[GFN1-xTB (tight binding)] 21R-SiC (R3m), N substituting for C (site 4 of 7), 4.76% N: calculated largest spacing between adjacent energy levels near the Fermi level = 2.029 eV, calculated occupied-unoccupied gap = 0.000 eV [experimental value: undoped SiC (21R, R3m): band gap 2.86 eV (exciton energy gap, at 4.2 or 6 K)]